Simulation summary

Task: estimate the HSE06-D3(BJ)//r2SCAN+rVV10 result for the reaction ZrH2* + F* + SiH4(g) → ZrH3* + SiH3F(g) at a top Zr atom (originally bonded to 6 F; already out on the surface, 6.4 Å from its lattice site) on F-covered monoclinic ZrO2(-111), 18.0 F atoms/nm² (in a rebuilt form of the surface, 1.33 nm² cell) (remark: not checked against measurements; includes a rearrangement of the surface; the surface has many rebuilt forms, and lower ones may exist; the surface is metastable, as it has a lower form).
Answer: reaction energy for uptake of the ligand 0.39 eV

Q: What does r2SCAN on HSE06 geometries give for the vacancy–La complex (V_O–La_Hf) in HfO2 (space group Pca2_1, orthorhombic) (charge 0, spin 1/2, on the O site with 3 Hf at a mean 2.10 Å, about C1 symmetry, nucleus: Hf with 6 O at 2.03 to 2.21 Å, 3.57 Å from the atom with the most spin) (remark: hardly checked against measurements for such a metal; the electron may be partly the host's own; the orbital term is left out, and may be large; the isotropic part lacks core polarization)?
A: The Hf-177 isotropic HFCC is 71.3 MHz and the dipolar ¹⁷⁷Hf hyperfine coupling constant T (A∥ = a_iso + 2T) is 9.21 MHz.